DFT results

Compound  Space group  Method  Remark  Excess enthalpy over a mechanical mixture of P2/m BaHBr$_2$ and P2/m BaHCl$_2$ [meV atom⁻¹]
Ba2H2BrCl3  Pm  hybrid DFT (HSE06)  doubtful: it includes the strain energy of another functional's geometry  7.464
Ba2H2Br3Cl  Pm  WC  doubtful: it includes the strain energy of another functional's geometry  6.966
BaHBrCl  Pm  WC  doubtful: it includes the strain energy of another functional's geometry  11.94